According to vdW-DF, orthorhombic TaMo<sub>3</sub>S<sub>8</sub> (Imm2) (+0.5% uniaxial deformation along [001]) has an energy relative to the unstrained cell of 0.259 meV/atom and a uniaxial stress, positive in tension of 0.819 GPa. According to MACE-MPA-0 (machine-learned potential), GeSn2N4 (P21/m) (+3.6% shear strain between [100] and [010]) has an energy relative to the unstrained cell of 1.182 meV/atom and a shear stress of 0.770 GPa. At the PBE level, orthorhombic BaMgTe<sub>2</sub>O<sub>7</sub> (Ama2) (uniaxial [100] strain of +3%, laterally clamped) shows an energy relative to the unstrained cell of 7.721 meV/atom and a uniaxial stress, positive in tension of 5.697 GPa. According to PBE, trigonal CdZn<sub>5</sub>S<sub>5</sub>Se (P3m1) (under biaxial strain of +1% in the (11-20) plane) has an energy relative to the unstrained cell of 1.415 meV/atom and a mean in-plane stress, positive in tension of 1.152 GPa. At the rev-vdW-DF2 level, monoclinic Sn<sub>8</sub>S<sub>3</sub>Se<sub>3</sub>Te<sub>2</sub> (Pm) (uniaxial [100] strain of +3%, laterally clamped) shows an energy relative to the unstrained cell of 2.500 meV/atom and a uniaxial stress, positive in tension of 0.954 GPa. At the PET-OMAD-S (machine-learned potential) level, 4H-germanium (P6<sub>3</sub>/mmc) (under biaxial strain of -2% in the (0001) plane) shows an energy relative to the unstrained cell of 8.849 meV/atom and a mean in-plane stress, positive in tension of -3.186 GPa. According to MACE-MPA-0 (machine-learned potential), an atomically thin sheet of WReS<sub>3</sub>Se (uniaxially strained in-plane by +1.5%, normal to a shortest lattice vector) has an energy relative to the unstrained cell of 2.153 meV/atom and a uniaxial stress, positive in tension of 1.530 N/m. At the PET-OMat-S (machine-learned potential) level, Ba2AgSb (Fm-3m) (+2.25% shear strain between [110] and [001]) shows an energy relative to the unstrained cell of 0.810 meV/atom and a shear stress of 0.320 GPa. According to MACE-MPA-0+D3(BJ) (machine-learned potential), Sr2HfZrO6 (I4/m) (-2% biaxial strain in the (110) plane) has an energy relative to the unstrained cell of 13.46 meV/atom and a mean in-plane stress, positive in tension of -8.013 GPa. At the revPBE level, trigonal GaBP<sub>2</sub> (P3m1) (-2% uniaxial deformation along [0001]) shows an energy relative to the unstrained cell of 5.841 meV/atom and a uniaxial stress, positive in tension of -5.648 GPa. At the optB88-vdW level, trigonal SrBa<sub>2</sub>F<sub>6</sub> (P-3m1) (shear strain of +3.38% between the [0001] and [11-20] directions) (remark: doubtful: it includes the strain energy of another functional's geometry) shows an energy relative to the unstrained cell of 1.929 meV/atom. According to PBE+D3(BJ), trigonal CdGa<sub>2</sub>SnO<sub>6</sub> (P-3m1) (under biaxial strain of -1% in the (0001) plane) has an energy relative to the unstrained cell of 1.441 meV/atom and a mean in-plane stress, positive in tension of -1.932 GPa. According to MACE-MPA-0 (machine-learned potential), monoclinic PtPdNi<sub>2</sub>Ge<sub>4</sub> (Pm) (+2.4% (001) biaxial strain, out-of-plane dimension fixed) has an energy relative to the unstrained cell of 14.31 meV/atom and a mean in-plane stress, positive in tension of 5.917 GPa. At the MACE-MPA-0+D3(BJ) (machine-learned potential) level, trigonal Hf<sub>2</sub>ZrSSe<sub>5</sub> (P3m1) (under biaxial strain of +0.8% in the (0001) plane) shows an energy relative to the unstrained cell of 1.239 meV/atom and a mean in-plane stress, positive in tension of 1.020 GPa. At the rigid-ion Morse (force field) level, tetragonal MgZnO<sub>2</sub> (P-4m2) (under biaxial strain of -1.2% in the (001) plane) shows an energy relative to the unstrained cell of 0.806 meV/atom and a mean in-plane stress, positive in tension of -0.930 GPa. According to CHGNet 0.3.0 (machine-learned potential), monoclinic hafnium zirconate (P2<sub>1</sub>/c) (under biaxial strain of -3% in the (001) plane) has an energy relative to the unstrained cell of 20.15 meV/atom and a mean in-plane stress, positive in tension of -8.546 GPa.